Within r2SCAN+rVV10, initially clean β-Si₃N₄(101̄0) with 0.8 N/nm² replaced by Br (3 Br per N) (surface area of 1.32 nm² per cell) (remark: a rebuilt layer, which a real surface needn't reach; from a provisional projection) is found to have a mean Br-Si ICOHP (added Br bonded to 1 Si) of -7.05 eV and a mean Br-Si bond order ICOBI (added Br bonded to 1 Si) of 0.92.